CuAl$_2$ (space group No. 140), randomly distributed substitutional Pt on Cu sites, 2.9 defects per 100 lattice sites, i.e. 9% of the Cu sublattice / DFT-PBEsol / typical nearest-neighbor distance d(Pt–Pt): 4.73 Å / typical distance d(Pt–Cu) to the closest Cu atom: 2.51 Å / typical distance d(Pt–Al) to the closest Al atom: 2.57 Å / typical nearest-neighbor distance d(Cu–Cu): 2.42 Å / typical distance d(Cu–Al) to the closest Al atom: 2.54 Å / typical nearest-neighbor distance d(Al–Al): 2.70 Å